According to vdW-DF, Mg4IrCu (101) (P4/mmm, #123) (9.1 Å film) has an E_vac − E_F of 2.66 eV.
At the DFT-PBEsol level, a (101) slab of Pd2AgCu3 (about 8 Å thick ({310} on the underlying cubic axes), with Li for the outermost Cu) shows an E_vac − E_F of 3.76 eV.
At the DFT (r2SCAN) level, the (100) surface of SrPdSb (I41md) (11.2 Å film) shows an E_vac − E_F of 3.45 eV.
According to HSE12, the (110) surface of WMo2Co2 (I4mm) (8.8 Å film) (remark: doubtful) has an E_vac − E_F of 4.85 eV.
According to HISS, a (100) slab of AgCu4Al2 (about 8 Å thick (on the ordered crystal's own axes), with Ni for the outermost Ag) has an E_vac − E_F of 4.14 eV.
According to HISS, the (110) surface of YbPb (P4/mmm) (12.5 Å film) has an E_vac − E_F of 3.43 eV.
At the hybrid DFT (HSE06) level, a (100) film of Pd8Au3 (about 8 Å thick ({510} on the underlying cubic axes), with Pt for the outermost Pd) shows an E_vac − E_F of 5.23 eV.
At the GAM level, La4Zn2O (001) (I4/mmm, #139) (14.6 Å film) shows an E_vac − E_F of 2.17 eV.